- C2I4S2 in P21/c: evGW0@r2SCAN computed min. direct gap 2.917 eV
- Ta$_{3}$MoGa$_{2}$C$_{2}$ in P3m1: MACE-MPA-0 (machine-learned potential) lowest Γ-point phonon frequency excluding acoustic modes (imaginary reported as negative) 60.35 1/cm